First-principles data

rev-vdW-DF2 run on clean 2×1-reconstructed Si(001) surface, band of the Si-H stretch of SiH2 bonded to C and Si (2 modes per cell) at the reacting site after the step SiH3CH3(g) → SiH2CH3* + H* (at the two atoms of one dimer (bare Si and bare Si)), cell area 2.4 nm² (remark: the product may have lower forms) finished: avg. bond length (stretching bonds) = 1.501 Å